We ran ωB97M-V//ωB97X-D3(BJ) on the gas-phase dissociation MnCp(CO)2(NH3)⁻ (in loosely held pieces) → MnCp(CO)(NH3)⁻ (as loosely held pieces) + CO (remark: not checked against measurements; the double hybrid and the other functionals disagree; spin-contaminated) and found that its ΔE of dissociation at 0 K is 1.60 eV.
We ran ωB97M-V//ωB97X-D3(BJ) on the gas-phase dissociation Ru(vtms)(CO)3⁺ → Ru(CO)3⁺ + SiMe3(vinyl) (vtms: vinyltrimethylsilane) (remark: not checked against measurements; far from the other functionals) and found that its ΔE of dissociation at 0 K is 2.09 eV.
We ran ωB97M-V//ωB97X-D3(BJ) on the gas-phase dissociation GaMe2(iPr-amd)⁺ → GaMe2 + iPr-amd⁺ (rearranged) (iPr-amd: N,N'-diisopropylacetamidinato) (remark: not checked against measurements) and found that its ΔE of dissociation at 0 K is 2.55 eV.
When the gas-phase dissociation SiF3(hmds)⁻ → SiF2(hmds) + F⁻ (hmds: bis(trimethylsilyl)amido) is calculated with ωB97M-V//ωB97X-D3(BJ) (remark: not checked against measurements; the ion is at best metastable; a dipole-bound anion wouldn't show in this basis), the ΔE of dissociation at 0 K is 2.95 eV.
When the gas-phase dissociation SbH(iPr)2⁻ → Sb(iPr)2⁻ + H is calculated with ωB97M-V//ωB97X-D3(BJ) (remark: not checked against measurements; the ion is at best metastable), the ΔE of dissociation at 0 K is 1.05 eV.
We ran ωB97M-V//ωB97X-D3(BJ) on the gas-phase dissociation P(NMe2)3⁺ → P(NMe2)2 + NMe2⁺ (rearranged) (remark: not checked against measurements) and found that its ΔE of dissociation at 0 K is 1.93 eV.
We ran ωB97M-V//ωB97X-D3(BJ) on the gas-phase dissociation TiCp(NMe2)3⁺ → TiCp(NMe2)2 + NMe2⁺ (rearranged) (remark: not checked against measurements) and found that its ΔE of dissociation at 0 K is 1.81 eV.
When the gas-phase dissociation V(tBu)Cl3⁻ (rearranged) → V(tBu)Cl2⁻ (rearranged) + Cl is calculated with ωB97M-V//ωB97X-D3(BJ) (remark: not checked against measurements), the ΔE of dissociation at 0 K is 4.59 eV.
We ran ωB97M-V//ωB97X-D3(BJ) on the gas-phase dissociation AlH(NiPr2)⁺ → AlH + NiPr2⁺ (rearranged) (remark: not checked against measurements) and found that its ΔE of dissociation at 0 K is 1.15 eV.
We ran ωB97M-V//ωB97X-D3(BJ) on the gas-phase dissociation Zr(NMe2)3(OSiH3)⁺ → Zr(NMe2)3 + SiH3O⁺ (rearranged) (remark: not checked against measurements) and found that its ΔE of dissociation at 0 K is 4.93 eV.
We ran ωB97M-V//ωB97X-D3(BJ) on the gas-phase dissociation HfI(NMe2)3⁺ → HfI(NMe2)2 + NMe2⁺ (rearranged) (remark: not checked against measurements) and found that its ΔE of dissociation at 0 K is 2.52 eV.
When the gas-phase dissociation Co(acac)(CO)⁺ → Co(CO)⁺ + acac (acac: acetylacetonato) is calculated with ωB97M-V//ωB97X-D3(BJ) (remark: not checked against measurements), the ΔE of dissociation at 0 K is 4.17 eV.
When the gas-phase dissociation Y(allyl)3⁺ → Y(allyl)2⁺ + allyl is calculated with ωB97M-V//ωB97X-D3(BJ) (remark: not checked against measurements), the ΔE of dissociation at 0 K is 1.12 eV.
We ran ωB97M-V//ωB97X-D3(BJ) on the gas-phase dissociation V(vinyl)4⁻ → V(vinyl)3⁻ (rearranged) + C2H3 (remark: not checked against measurements) and found that its ΔE of dissociation at 0 K is 3.10 eV.
When the gas-phase dissociation CoFCl(tmeda)⁺ → CoCl(tmeda) + F⁺ (tmeda: tetramethylethylenediamine) is calculated with ωB97M-V//ωB97X-D3(BJ) (remark: not checked against measurements), the ΔE of dissociation at 0 K is 14.88 eV.
When the gas-phase dissociation CrO2(OH)(OtBu)⁻ → CrO2(OH)⁻ + OtBu is calculated with ωB97M-V//ωB97X-D3(BJ) (remark: not checked against measurements; the double hybrid and the other functionals disagree), the ΔE of dissociation at 0 K is 3.05 eV.
When the gas-phase dissociation TaO(OH)(OtBu)2⁺ → Ta(OH)(OtBu)2⁺ + O is calculated with ωB97M-V//ωB97X-D3(BJ) (remark: not checked against measurements), the ΔE of dissociation at 0 K is 4.31 eV.
When the gas-phase dissociation CoCp(PF3)⁺ → CoCp + PF3⁺ is calculated with ωB97M-V//ωB97X-D3(BJ) (remark: not checked against measurements; a ground state's spin is unsure), the ΔE of dissociation at 0 K is 5.86 eV.
We ran ωB97M-V//ωB97X-D3(BJ) on the gas-phase dissociation Ta(NMe2)3⁺ → Ta(NMe2)2 + NMe2⁺ (rearranged) (remark: not checked against measurements) and found that its ΔE of dissociation at 0 K is 4.44 eV.
We ran ωB97M-V//ωB97X-D3(BJ) on the gas-phase dissociation La(SiMe3)Cl2⁻ (rearranged) → La(SiMe3)Cl⁻ + Cl (remark: not checked against measurements) and found that its ΔE of dissociation at 0 K is 5.59 eV.